Crystal; Symmetry; System; Theory; Remark; Result
CdF₂; P6₂22; -; PBEsol; -; hole mass (harmonic mean over directions) 1.986 m_e
Cd₂Mg₆S₅Se₃; P3m1; biaxial ε_∥ = +3%, (0001) plane; PBEsol; -; "hole mass (harmonic mean over directions) 0.445 m_e; energy relative to the unstrained cell 11.69 meV/atom; mean in-plane stress, positive in tension 2.576 GPa"
ordered Hf₀.₅Zr₀.₅O₂; P4/nbm; lattice parameters set to HfTiO₄ values; GLLB-SC; -; hole mass (harmonic mean over directions) 1.147 m_e
Li₅AsO; F4̄3m; -; PBE+D3(BJ); -; hole mass (harmonic mean over directions) 0.201 m_e
InAl5P6; Cm; -; rSCAN; -; hole mass (harmonic mean over directions) 0.433 m_e
MgV₂O₆; C2/m; -; PBEsol; -; hole mass (harmonic mean over directions) 3.430 m_e
CsSi; I41/acd; +2.25% biaxial strain in the (100) plane, other dimensions held; PBE; -; hole mass (harmonic mean over directions) 1.233 m_e
BaSrZr₂O₆; P4/mmm; -; LAK; doubtful; hole mass (harmonic mean over directions) 1.250 m_e